(11-20)-oriented Eu2PI surface [R-3m], slab thickness = 8.5 Å / DFT-r2SCAN / maximum local spin moment: 6.923 μ_B
BiFeAl2O6 [R3], neutral aluminum vacancy (site 2 of 2), supercell size: 40 atoms / optB88-vdW (remark: not the ground state) / net spin magnetic moment per cell: 17 μ_B / maximum local spin moment: 3.981 μ_B
Zr3Sn [Pm-3m], indium dopant on a tin site, 1 in every 8 substituted / r2SCAN+SOC (remark: doubtful: it includes the strain energy of another functional's geometry) / energy of substitution: 0.4 eV
(110)-oriented ScAuCuGa surface [F-43m], slab thickness = 11.2 Å / DFT-r2SCAN / surface energy σ: 1.2 J/m^2
ordered In0.375Ga0.625N [Pm], neutral indium vacancy (site 2 of 3), 32-atom supercell, elemental reference states / r2SCAN+D3(BJ)-ATM (remark: doubtful: it includes the strain energy of another functional's geometry) / defect formation energy: 6.1 eV
Sc2NiAl, (110)-oriented slab, ca. 9 Å thick, outermost aluminum exchanged for magnesium / DFT-PBEsol / density of states N(E) averaged over approximately EF ± 0.2 eV: 0.923 states/eV per atom
La2WMoC3 [Cm], (010) surface, 6.8 Å film / PET-OMAD-S (machine-learned potential) / surface energy σ: 1.8 J/m^2
(100)-oriented Cu2Zn3 surface [Fdd2], slab thickness = 8.7 Å / vdW-DF-cx / density of states N(E) averaged over approximately EF ± 0.2 eV: 0.315 states/eV per atom